Calculated properties

anisotropic Eliashberg theory in r²SCAN predicts that Ti3Nb2C3N2 [R3m] has an anisotropic Eliashberg T_c (r2SCAN, with any spin-orbit correction) of 0.0 K.